DFT results

bismuth cluster (n = 2) on a bare AlN(10-10) substrate (lowest form found, unreacted with the surface) was studied in r2SCAN+rVV10 (remark: this method missed its lab check), where its energy gain per atom on clustering of isolated adatoms (positive if clustering is favorable) equals 0.64 eV, its detachment energy of one atom to an isolated adatom equals 1.29 eV and its average binding energy per atom of the supported cluster, free-atom reference (positive = bound) equals 2.67 eV.
Within rev-vdW-DF2, a 3-atom tantalum nucleus on the clean monoclinic HfO2(-111) surface (lowest form found, unreacted with the surface) (remark: the same calculation in r2SCAN+rVV10 missed its lab check; rests on an intact structure that is metastable against reacting with the surface) is found to have an energy gain per atom on clustering of isolated adatoms (positive if clustering is favorable) of 2.10 eV and a detachment energy of one atom to an isolated adatom of 3.72 eV.
Sn_5 on graphene (lowest form found, unreacted with the surface) was studied in PBEsol (remark: the same calculation in r2SCAN+rVV10 missed its lab check), where its energy gain per atom on clustering of isolated adatoms (positive if clustering is favorable) equals 2.29 eV, its detachment energy of one atom to an isolated adatom equals 3.02 eV and its energy cost of dividing into two surface-bound clusters with 3 and 2 atoms equals 4.43 eV.
a 6-atom Cu cluster on monolayer MoSe2 (lowest form found, unreacted with the surface) was studied in rev-vdW-DF2 (remark: the same calculation in r2SCAN+rVV10 missed its lab check), where its energy gain per atom on clustering of isolated adatoms (positive if clustering is favorable) equals 1.04 eV, its detachment energy of one atom to an isolated adatom equals 1.82 eV, its E_form per atom (vs. bulk metal) equals 1.31 eV, its average binding energy per atom of the supported cluster, free-atom reference (positive = bound) equals 2.29 eV, its energy cost of dividing into two surface-bound clusters with 4 and 2 atoms equals 2.20 eV and its energy cost of dividing into two surface-bound clusters with 3 and 3 atoms equals 2.46 eV.